First-principles data

| Formula | Space group | System | Theory | Remark | Energy of formation [eV] |
|---|---|---|---|---|---|
| CaIn₇Pt₂ | I4/mmm | neutral In vacancy defect (12-fold site), 30-atom host supercell, chemical potentials taken from the elemental phases | r2SCAN+SOC | doubtful: it includes the strain energy of another functional's geometry | 1.20 |
| BaPtSi3 | I4mm | neutral Pt-on-Si antisite (5-fold site), 25-atom cell, from the pure elements | r2SCAN+rVV10 | doubtful: it includes the strain energy of another functional's geometry | -1.08 |
| Al₄NP₃ | Amm2 | neutral Al vacancy defect (next to 4 P), 32-atom host supercell, chemical potentials taken from the elemental phases | optB88-vdW | doubtful: it includes the strain energy of another functional's geometry | 3.79 |
| Rh₄Sb₃Sr₂Y | P4̄m2 | neutral native Sb interstitial, 30-atom host supercell, chemical potentials taken from the elemental phases | r2SCAN | - | 1.06 |
| ordered In₀.₆Al₀.₄As | C2/m | neutral Al vacancy defect, 30-atom host supercell, chemical potentials taken from the elemental phases | HSE06 | doubtful: it includes the strain energy of another functional's geometry | 2.04 |
| Cs3H2F | P-3m1 | neutral Cs vacancy (next to 3 F and 3 H), 24-atom cell, from the pure elements | PBEsol | - | 2.77 |
| Mo4S2Se5Te | P3m1 | neutral S-on-Se antisite (site 2 of 5), 36-atom cell, from the pure elements | LDA | doubtful: it includes the strain energy of another functional's geometry | -0.65 |
| GaLaSe₂ | C2 | neutral Ga vacancy defect, 32-atom host supercell, chemical potentials taken from the elemental phases | PET-OMat-S (machine-learned potential) | - | 0.28 |
| AgBi₃Br₂O₄ | Amm2 | neutral Br vacancy defect (20-fold site), 30-atom host supercell, chemical potentials taken from the elemental phases | MACE-MPA-0 (machine-learned potential) | - | 1.72 |
| Ba₂CdH₆ | I4/mmm | neutral H vacancy defect (12-fold site), 45-atom host supercell, chemical potentials taken from the elemental phases | AM05 | doubtful: it includes the strain energy of another functional's geometry | 1.23 |
| Pb₃SeZr₅ | P6₃/mcm | neutral native Pb interstitial, 36-atom host supercell, chemical potentials taken from the elemental phases | HSE06 | doubtful: it includes the strain energy of another functional's geometry | 6.01 |
| Ag₂Au₉Sr₃ | C2/m | neutral Sr vacancy defect (16-fold site), 28-atom host supercell, chemical potentials taken from the elemental phases | PBEsol | - | 3.89 |